First-principles data

Within a collision-limit estimate on CCSD(T)//PBE0-D3(BJ) with Lindemann falloff, the gas-phase reaction CH3N(CH3)CHO → CH3N(CH3)CO + H (remark: not checked against measurements) is found to have a log10 of an upper bound on the rate constant in s⁻¹ (300 °C, in 100 Pa of N2) of -19.0.
the gas-phase reaction Al(CH3CH(CH3)O)(C2H5)2 → Al(CH3CH(CH3)O)(C2H5) + C2H5 was studied in a collision-limit estimate on CCSD(T)//PBE0-D3(BJ) with Lindemann falloff (remark: not checked against measurements), where its log10 of an upper bound on the rate constant in s⁻¹ (300 °C, in 100 Pa of N2) equals -8.9.